{"compound": "rhombohedral CdGeO3", "space_group": "R-3c", "system": "biaxially strained by +2% in the (0001) plane, cell otherwise fixed", "method": "WC", "CBM effective mass [m_0]": 0.15}
{"compound": "trigonal Ti4S2Se3Te3", "space_group": "P3m1", "method": "PBE+D3(BJ)", "K0 [GPa]": 38}